Computed values

Hf1 Mo1 P2 [Imm2, no. 44]; WC; density of states at the Fermi level: 0.152 states/eV per atom; mean Fermi velocity: 3.092 10⁵ m/s
C1 Ge1 Pb1 Si1 [R3m, no. 160], using the SnSiGeC cell parameters; PW91; density of states at the Fermi level: 0.052 states/eV per atom
In2 O6 Sc1 Ti1 [I4/m, no. 87]; GGA-PBE; density of states at the Fermi level: 0.247 states/eV per atom
Ru1 Si2 [Fm-3m, no. 225], using the CoSi2 cell parameters; GGA-PBE; density of states at the Fermi level: 0.684 states/eV per atom; mean Fermi velocity: 5.960 10⁵ m/s; elastic constant C11: 303.0 GPa; elastic constant C12: 335.7 GPa; elastic constant C44: -47.01 GPa
Ge3 Pt4 Si1 [R3, no. 146], using the Ni4SiGe3 cell parameters; GGA-PBE; density of states at the Fermi level: 0.249 states/eV per atom
As1 Br1 In1 Tl1 [Fmmm, no. 69], -2% (100) biaxial strain; rVV10; density of states at the Fermi level: 0.286 states/eV per atom
Ge4 La1 Pt4 Y1 [P4mm, no. 99], using the LaYPt4Si4 cell parameters; GGA-PBEsol; density of states at the Fermi level: 0.558 states/eV per atom
Ni1 Pd1 Si2 [Pmn2_1, no. 31], +1% (010) biaxial strain; DFT-LDA; density of states at the Fermi level: 0.291 states/eV per atom; energy relative to the unstrained cell: 2.366 meV/atom; mean in-plane stress, positive in tension: 2.871 GPa
rock-salt vanadium(III) nitride [Fm-3m, no. 225]; WC; density of states at the Fermi level: 0.895 states/eV per atom; mean Fermi velocity: 4.312 10⁵ m/s
C1 Ge4 Si3 Sn2 [P3m1, no. 156], P = 4 GPa; r²SCAN (remark: doubtful: the k-mesh, or the interpolation on it, may be too coarse); density of states at the Fermi level: 0.214 states/eV per atom
WVS2Se2 [P3m1], on the lattice of WMoS2Se2; TPSS; density of states at the Fermi level: 0.202 states/eV per atom; spin polarisation near the Fermi level: -64.40 %; largest spin moment on one atom: 0.804 μB
Pd1 Ti3 [Pm-3m, no. 221]; r²SCAN (remark: doubtful); density of states at the Fermi level: 1.567 states/eV per atom; mean Fermi velocity: 1.936 10⁵ m/s
Co3 Fe5 Ni2 [Cmmm, no. 65]; GGA-PBE; density of states at the Fermi level: 1.062 states/eV per atom; spin polarisation near the Fermi level: -72.44 %; largest spin moment on one atom: 2.771 μB
Ni2Cu2InGa [P-6m2]; revTPSS; density of states at the Fermi level: 0.492 states/eV per atom
As1 Br1 Mn2 [P3m1, no. 156], using the Mn2PBr cell parameters; DFT-LDA; density of states at the Fermi level: 0.941 states/eV per atom; mean Fermi velocity: 1.895 10⁵ m/s; spin polarisation near the Fermi level: 66.16 %; largest spin moment on one atom: 1.048 μB
AuSi4 [Ccce], at 10 GPa; GGA-PBEsol; density of states at the Fermi level: 0.384 states/eV per atom
VSi [Fm-3m]; DFT-LDA; density of states at the Fermi level: 0.967 states/eV per atom; mean Fermi velocity: 3.637 10⁵ m/s; elastic constant C11: 357.0 GPa; elastic constant C12: 57.35 GPa; elastic constant C44: -4.51 GPa
FeNi3B4 [Pm]; GGA-PBEsol; density of states at the Fermi level: 0.427 states/eV per atom; spin polarisation near the Fermi level: -8.51 %; largest spin moment on one atom: 0.583 μB
Mg7La [P4/mmm]; GGA-PBEsol; density of states at the Fermi level: 0.536 states/eV per atom; shear modulus (Hill average): 23.45 GPa; Young's modulus (Hill average): 58.17 GPa; elastic constant C11: 76.22 GPa; elastic constant C12: 8.18 GPa; elastic constant C13: 29.47 GPa
C15 NaAu2, under biaxial strain of -1.5% in the (001) plane, other dimensions fixed; GGA-PBEsol; density of states at the Fermi level: 0.232 states/eV per atom; mean in-plane stress, positive in tension: -2.965 GPa
Ge1 Ni2 Si1 [P2_1/m, no. 11], P = 8 GPa; RPBE; density of states at the Fermi level: 0.246 states/eV per atom
ditantalum silicide [I4/mcm, no. 140]; GGA-PBE; density of states at the Fermi level: 0.526 states/eV per atom
CoRuSi2Ge2 [R-3m], on the lattice of CoNiSi2Ge2; GGA-PBEsol; density of states at the Fermi level: 0.496 states/eV per atom
CrReO6 [P4/mmm], at 5 GPa; r²SCAN; density of states at the Fermi level: 0.280 states/eV per atom
As1 I1 Zn2 [P-6m2, no. 187], P = 2 GPa; MS2; density of states at the Fermi level: 0.188 states/eV per atom; mean Fermi velocity: 6.190 10⁵ m/s
MoP [P-6m2]; r2SCAN+SOC; density of states at the Fermi level: 0.368 states/eV per atom; mean Fermi velocity: 6.423 10⁵ m/s
hexagonal close-packed aluminium; PW91; density of states at the Fermi level: 0.419 states/eV per atom
RuRh [P2/m]; DFT-LDA; density of states at the Fermi level: 1.083 states/eV per atom
LiAuSb [F-43m]; r²SCAN; density of states at the Fermi level: 0.407 states/eV per atom; mean Fermi velocity: 8.391 10⁵ m/s
ZrTiSi4 [Amm2]; GGA-PBEsol; density of states at the Fermi level: 0.205 states/eV per atom
Nb2SeC [Imm2]; r²SCAN; density of states at the Fermi level: 0.194 states/eV per atom; mean Fermi velocity: 3.888 10⁵ m/s
Mn3Pd3AsP2 [P-62m]; r²SCAN; density of states at the Fermi level: 0.298 states/eV per atom; spin polarisation near the Fermi level: 52.04 %; largest spin moment on one atom: 4.017 μB